Calculated properties

HSE06 on r²SCAN geometries gives an In atom (neighbours O at 2.10, 2.13, 2.17, 2.20 and 2.28 Å; nearest metal Zn at 3.08 Å; 5.01 Å from the defect) at an O vacancy (charge +1; the missing O was bonded to 2 In and 1 Ga; nearest metals In at 1.7 Å, Ga at 1.9 Å, In at 2.3 Å, Ga at 3.7 Å and Ga at 3.7 Å) in amorphous InGaZnO4 (remark: a learned potential made the glass; this form is never the stable one in HSE06) a s-orbital spin population in the atom's PAW sphere of 0.002 electrons, an on-site p spin magnetisation within the PAW radius of 0.001 electrons and a d-orbital spin population in the atom's PAW sphere of 0.001 electrons.